At the LAK on r²SCAN geometries level, an O atom (bonded to 2 In, 1 Ga and 1 Zn at 1.91 to 2.35 Å) in amorphous InGaZnO$_{4}$ generated with a cooling rate of 3 K/ps (sample 8, generated by quenching, no defect introduced) (remark: such values missed their lab check; a learned potential made the glass) shows an oxygen-17 quadrupolar coupling C_Q of -2.72 MHz.